| crystal | symmetry | method | formation energy per atom [eV per atom] |
|---|---|---|---|
| C14H16CuN6S2 | Cmc2_1, #36 | r2SCAN+rVV10 | 0.0 |